Calculated properties

We ran r2SCAN+rVV10 on HfSn2S2Se4 (P3m1) and found that its theoretical energy gap is 0.9 eV.
We ran r2SCAN on V3C2N (#71) (under biaxial strain of +1% in the (001) plane) and found that its N(E) within ~0.2 eV of EF is 0.626 states/eV per atom, its elastic strain energy is 3.591 meV/atom and its average in-plane stress (tensile positive) is 6.517 GPa.
We ran r2SCAN+D3(BJ) on Al3Sn (Pm-3m) and found that its theoretical energy gap is 0.0 eV.
We ran PBEsol on Ga2Se2S (Cm) and found that its electron effective mass is 0.22 mₑ.
When Y6Al2O (#225) is calculated with HSE06, the N(E) within ~0.2 eV of EF is 0.726 states/eV per atom.
When Al3PAsSb (#21) (uniaxial [010] strain of -1%) is calculated with PET-OMat-S (machine-learned potential), the elastic strain energy is 0.533 meV/atom and the σ (uniaxial, tension positive) is -0.649 GPa.
We ran r2SCAN+rVV10 on Mo3S4Se2 (#156) and found that its V/N is 19 Å³ per atom.
When AgInSn (#26) is calculated with PET-OMat-S (machine-learned potential), the formation energy from the elements is 0.0 eV atom⁻¹.
We ran r2SCAN on L12 Ni3Co and found that its magnetic moment per atom is 1.0 μB/atom. Experiment gives Ni3Co (Fm-3m) a saturation moment per atom of 0.9 μB (extrapolated to 0 K and infinite field, magnetic induction).
We ran rVV10 on HgGaSTe (#164) and found that its lowest optical-branch frequency at the BZ center (negative for an imaginary mode) is 11.54 cm⁻¹.
We ran r2SCAN on BaSb (P-6m2) and found that its bulk elastic modulus is 29 GPa.
We ran PBEsol on K2HfTaO6 (#225) and found that its bulk elastic modulus is 171 GPa.